Cu8Sb, (110) film, about 11 Å thick, with Ag for the outermost Cu by HSE06 => calculated band gap 0.00 eV
Ti2IrCo2PtAl2 (P-4m2) by HSE06 => density of states within about 0.4 eV of the Fermi level 0.238 states/eV per atom, spin polarisation near the Fermi level 99.48 %, largest spin moment on one atom 1.754 μB
Au$_3$Ag$_7$Al (P3, No. 143), neutral Al-on-Au antisite (Al$_{\mathrm{Au}}$), 33-atom simulation cell by PBEsol => density of states within about 0.4 eV of the Fermi level 0.299 states/eV per atom
SrAlSiN$_3$ (P2$_1$, No. 4) by PBEsol => calculated widest gap near the Fermi level 3.318 eV, calculated gap between filled and empty levels 3.318 eV
Hf$_3$Co$_2$Cu$_3$ (P31m, No. 157) by HSE06 => density of states within about 0.4 eV of the Fermi level 0.400 states/eV per atom
Y$_3$Cu$_9$ZnGa$_5$ (C2/c, No. 15), well-separated dopants by r²SCAN => shortest distance between the two Zn atoms 4.972 Å
GaAl$_5$As$_5$Sb (Pm, No. 6), neutral vacancy on the Al sublattice (V$_{\mathrm{Al}}$) (site 5 of 5), 48-atom simulation cell by r²SCAN => calculated widest gap near the Fermi level 1.131 eV, calculated gap between filled and empty levels 0.000 eV
Hf$_3$GaC (Cmcm, No. 63) by PET-OMat-S (machine-learned potential) => energy of formation -0.71 eV/atom
LiNbO3-type LiTaO$_3$, Co replacing Ta (Co$_{\mathrm{Ta}}$), 1 of 8 replaced by r²SCAN+rVV10 => net spin moment of the cell 4 μB, largest spin moment on one atom 2.544 μB
Mg$_2$NiO$_4$ (Imma, No. 74) by vdW-DF3-opt1 => calculated gap between filled and empty levels 0.170 eV
Y$_3$O$_4$Br (Cmcm, No. 63), S replacing Br (S$_{\mathrm{Br}}$), 1 of 4 replaced by PBEsol => net spin moment of the cell 1 μB, largest spin moment on one atom 0.695 μB
W$_2$MoSiC$_4$ (P3m1, No. 156), neutral vacancy on the C sublattice (V$_{\mathrm{C}}$) (next to 3 Mo and 1 W), 32-atom simulation cell by SCAN+rVV10 => density of states within about 0.4 eV of the Fermi level 0.469 states/eV per atom